| compound | case | theory | remark | result |
|---|---|---|---|---|
| slab model of the orthorhombic Pca21 HfO₂ (001) surface (free-standing, 6 cation layers) | polar axis [001], coverage of 3 H₂O per 26 Å² on each face, with 1 H⁺ per 26 Å² shifted from the positive face to the negative face | PBEsol on r2SCAN+rVV10 geometries | not checked against measurements | surface energy (mean of both faces, relative to the crystal and free H2O at 0 K) -0.7 J/m²; energy relative to the bulk monoclinic (P21/c) phase and free H2O at 0 K -119.6 meV per cation; energy of the crystal that it was cut from relative to the bulk monoclinic (P21/c) phase 60.0 meV per cation |
| GaN(10-10), with one F on each top Ga and one H on each top N | band of the bend of NH bonded to three Ga (12 modes per cell), slab model with a cell area of 1.0 nm² | DFT (PBEsol) | not checked against measurements | infrared intensity (per cell, field normal to the surface) 8.4 km/mol |
| Ti(N(CH3)2)2NCl adsorbed on N/Ti-terminated TiN(100) | - | RPBE//rev-vdW-DF2 | the same calculation in rev-vdW-DF2 missed its lab check | formation energy (against Ti(s), CH4(g), NH3(g), HCl(g) and H2(g)) 1.94 eV |
| an isolated pair of neutral He and Pt atoms | lowest electronic state found, spin-unrestricted | scalar-relativistic r2SCAN | - | expectation value of S² (2.4 Å apart) 2.00; expectation value of S² (2.6 Å apart) 2.00 |